Within LAK on r2SCAN geometries, an O atom (bonded to 3 Ga; 2.53 Å from the defect) at an O vacancy holding one H (charge +1; as H on metal; the missing O was bonded to 1 In, 1 Ga and 1 Zn; nearest metals Zn at 1.9 Å, Ga at 2.0 Å, In at 2.2 Å, Ga at 2.6 Å and Ga at 2.9 Å) in amorphous InGaZnO4 (remark: such values missed their lab check; a learned potential made the glass) is found to have a C_Q(¹⁷O) of 6.14 MHz.